{"compound": "tetragonal Tl₂NpO₄", "space_group": "I4/mmm", "method": "r²SCAN", "heat of formation [eV/atom]": -2.13}
{"compound": "monoclinic La₃Ni", "space_group": "P2₁/m", "method": "r²SCAN", "density of states at the Fermi energy [per eV per atom]": 1.11}
{"compound": "BaSrAg10", "space_group": "Pmmm", "method": "r²SCAN", "R at λ = 450 nm [%]": 70, "R at λ = 550 nm [%]": 76, "R at λ = 633 nm [%]": 78, "R at λ = 650 nm [%]": 79}
{"compound": "trigonal Ca₂In₂S₅", "space_group": "P3̄m1", "method": "r²SCAN+rVV10", "heat of formation [eV/atom]": -1.49}